Simulation summary

At the HSE06 on r2SCAN+rVV10 geometries level, HfO2 (Pca2₁) doped with C at 6.25% of the cation sublattice (zero external stress, single Hf30C2O64 SQS cell, lowest-lying free (unconstrained) switching path found, 32-f.u. cell) shows a computed band gap E_g (at the transition state) of 4.8 eV.

At the HSE level, a silicon dangling bond with two silicon back bonds and one oxygen back bond near the interface of aluminum-doped HfO2 on SiO2/Si(001) (depth 0.5 Å in the Si, lower (001) face against SiO2, interface 4) (remark: one site in one model; this method failed its lab check) shows a U_eff (q = 0) of 0.85 eV.

According to r²SCAN, an O atom (bonded to 3 In and 1 Ga; 3.60 Å from the defect) at interstitial H (charge -1; as a hydroxyl; nearest metals Ga at 2.4 Å, In at 2.5 Å, Ga at 2.6 Å, In at 2.6 Å and In at 2.7 Å) in amorphous oxide of In and Ga in the atomic ratio 2:1 (remark: not checked against measurements; a learned potential made the glass; metals trap two of the electrons, and in HSE06 such forms are almost never as stable as charge +1; without the cell's charged background, about 0.2 eV higher per unit of positive charge; with the core hole its sign may differ) has an initial-state O 1s core-level shift (CLS) from the mean O binding energy in the defect-free film of 0.28 eV and an initial-state chemical shift of the O 1s XPS binding energy from the same atom's defect-free value of -0.02 eV.

According to CCSD(T)//ωB97X-D3(BJ), the dipolar dissociation (DD) channel e⁻ + Pd(OH)2 → [OH]⁻ + [Pd(OH)]⁺ + e⁻ (gas phase) (remark: not checked against measurements) has a thermochemical threshold at 0 K of 9.73 eV.

At the r2SCAN+rVV10 level, O adsorbed on the clean m-HfO2(001) surface (adsorbate surface density 0.95 × 10¹⁸ m⁻²) (remark: the surface is metastable, as it has a lower form) shows a sum of the net atomic Bader charges over the adsorbate of -0.70 e, a change in vacuum level on adsorption of 0.10 eV and an adsorbate spin magnetic moment from Hirshfeld partitioning (absolute value) of 0.00 μB.

According to HSE06 on r2SCAN geometries, a Ga atom (neighbours O at 1.89, 1.95, 2.04 and 2.04 Å; H at 1.58 Å; nearest metal Ga at 2.89 Å; 1.58 Å from the defect) at interstitial H (charge -1; as H on metal; nearest metals Ga at 1.6 Å, In at 2.7 Å, Zn at 2.8 Å, In at 3.1 Å and Ga at 3.5 Å) in a-InGaZnO (In:Ga:Zn = 2:2:1) (remark: such values missed their lab check; a learned potential made the glass; usually not the lowest form at this charge; includes a lasting rearrangement of the glass) has a ⁷¹Ga QCC (C_Q) of -29.9 MHz and an asymmetry η_Q of the quadrupole coupling tensor of 0.14.

According to LAK on r2SCAN geometries, an O atom (bonded to 1 In, 1 Ga and 1 Zn; 3.65 Å from the defect) at an O vacancy (charge 0; the missing O was bonded to 1 In, 1 Ga and 2 Zn; nearest metals Ga at 1.7 Å, Zn at 1.8 Å, Zn at 2.3 Å, In at 2.4 Å and Zn at 3.2 Å) in amorphous InGaZnO4 (a-InGaZnO4) (remark: such values missed their lab check; a learned potential made the glass; the sign means little, as η is near 1) has a ¹⁷O NMR quadrupolar coupling parameter C_Q of -4.39 MHz.

According to transition-state theory on ωB97M-V//r2SCAN+rVV10, the reaction O-H* + MoO2Cl2 → O-MoO2Cl* + HCl (first ligand exchange) on hydroxylated bixbyite In2O3(111) surface with a bridging OH density of 3.4 nm⁻² (surface supercell of 1.78 nm²) (remark: r2SCAN+rVV10 missed its lab check on barriers; a more strongly bound state lies off this path; the products lie above the transition state) has a log10 of the surface reaction rate constant in s⁻¹, starting from the adsorbed state, at 100 °C of 4.1, a log10 of the surface reaction rate constant in s⁻¹, starting from the adsorbed state, at 200 °C of 6.0, a log10 of the surface reaction rate constant in s⁻¹, starting from the adsorbed state, at 300 °C of 7.2 and a log10 of the surface reaction rate constant in s⁻¹, starting from the adsorbed state, at 400 °C of 8.1.

According to transition-state theory on optB88-vdW//r2SCAN+rVV10, bis(ethylcyclopentadienyl)ruthenium adsorbed on a full inhibitor layer of butyltrihydroxysilane (bound by Si(nBu)(OH)3 + H* → SiC4H11O2* + H2O; 2.8 per nm²) on a-SiO2 with a surface OH coverage of 4.1 per nm² (supercell area of 1.45 nm²) (remark: not checked against measurements; one patch of a glass that a learned potential made; the slab has a lower form; with estimated vibrations) has a molecular desorption activation energy from the local Arrhenius slope at 250 °C of 1.10 eV, a log10 of the rate coefficient for molecular desorption in s⁻¹ at 150 °C of 5.1, a log10 of the rate coefficient for molecular desorption in s⁻¹ at 250 °C of 7.6 and a log10 of the rate coefficient for molecular desorption in s⁻¹ at 350 °C of 9.3.

According to r2SCAN+rVV10//rev-vdW-DF2, solid Bi(Me)3 (molecular crystal, space group P-1, Z = 2 in the primitive cell) (remark: the same calculation in rev-vdW-DF2 missed its lab check on differences between like compounds) has a sublimation energy at 0 K without ZPE of 51.5 kJ/mol and a ΔH_subl at T = 298 K of 47.1 kJ/mol.

According to DD-PBE0, F on O's site in amorphous In-Ga-Zn oxide (In:Ga:Zn = 1:3:6) (at an O site originally bonded to Ga at 1.87 Å, Ga at 1.95 Å, Zn at 1.99 Å, Zn at 2.33 Å) (remark: a learned potential made the glass; not checked against measurements; one site in one model) has a (-1/+1) CTL below the CBM of -0.01 eV.

According to PBEsol ΔSCF on r2SCAN geometries, P on Si's site next to interstitial H in zinc-blende SiGe in F-43m (an ordered alloy, charge 0, atom: Ge with 3 Si at 2.42 Å and 1 P at 2.73 Å, 2.7 Å from the defect) (remark: such values missed their lab check; one k-point can split like atoms by about 0.3 eV) has a Ge 2p core-level binding energy shift from the defect-free crystal of -0.50 eV.